DFT results

r2SCAN+rVV10 run on Pt2Ti2Se7Te (Pm, no. 6), Pt_Ti^× (site 2 of 2), simulation box of 24 atoms finished: mean outward relaxation of the nearest neighbours around the defect = -0.026 Å, largest displacement magnitude among host-lattice atoms = 0.196 Å